## O6 P2 Zn1 (001) (C2/c), slab thickness = 9.5 Å
PBE0@PBE results
ionization potential: 9.0 eV

## ordered Ge0.5Si0.5CrTe3 (R3), sheet, 3L
PBE+D3(BJ) results
mean distance to the nearest neighbour: 2.554 Å
height between the outermost atoms: 16.76 Å
mean spacing of the layers: 6.663 Å